Computed values

We ran WC on the (101̄1) surface of Ga₂Se₃ (gallium selenide) in R3̄c (d_slab = 8.0 Å) and found that its VBM depth below vacuum is 5.81 eV. We ran r2SCAN+D3(BJ) on a nanosheet of PbZnTe₂ (lead zinc telluride) in P6₃mc (2-layer stack) (remark: doubtful) and found that its VBM depth below vacuum is 5.12 eV. We ran PBE on GeSi₂N₄ (010) in P2₁/m (d_slab = 4.4 Å) and found that its VBM depth below vacuum is 5.86 eV. We ran r²SCAN on the (100) surface of AlNbO₄ (aluminum niobium oxide) in P2₁ (d_slab = 14.6 Å) and found that its VBM depth below vacuum is 7.81 eV.